Computed values

At the DFT-PBEsol level, the band of the antisymmetric C-H stretch of CH3 bonded to C (2 modes per cell) at the reacting site after the step O-H* + (O)2Hf(NEtMe)2* → (O)3Hf(NEtMe)* + HNEtMe (earlier: Hf(NEtMe)4 binds at O-H and loses NEtMe as HNEtMe, then the grafted group loses NEtMe as HNEtMe to another O-H) on amorphous SiO2 with a surface OH density of 4.1 nm⁻² (in-plane cell area of 1.5 nm²) (remark: not checked against measurements; one small patch, and a learned potential made the glass; the product may have lower forms; rough, from few k-points) shows an infrared intensity (per cell, summed over both in-plane directions) of 22 km/mol.